Calculated properties

## V_O + 2 H near the a-La2O3/a-SiO2 interface, at a depth of 0.5 Å in amorphous La2O3 from interface 1
HISS results
remark: one site in one model; shallow levels aren't counted; the passivant doesn't stay bonded at the defect; includes a wider rearrangement of the stack; its depth differs with its charge
stable charge with the Fermi level at the VBM of amorphous La2O3: 4 e
stable charge with the Fermi level at the CBM of amorphous La2O3: 0.00 e